| formula | space group | theory | bulk modulus B [GPa] |
|---|---|---|---|
| tetragonal AgCu₅Zn₄ | P4/mmm, #123 | PBEsol | 137 |